DFT results

Q: What does GGA-PBEsol give for a WTiC₂(101̄0) slab in R3̄m (t_film = 5.3 Å)?
A: The DOS near E_F (about ±0.2 eV) is 0.470 states/eV per atom.